Calculated properties

Q: What does r2SCAN+rVV10 give for H-terminated Si(100)-(2×1), one H per dimer atom, after substituting Br for 1.7 H per nm² (1.18 nm² supercell) (remark: from a provisional projection)?
A: The initial mean ICOHP of intact Si–Si backbonds, surface Si later bonded to 1 added Br is -5.35 eV and the average back-bond ICOHP to Si after surface modification (unbroken bonds, surface Si with 1 added Br) is -5.34 eV.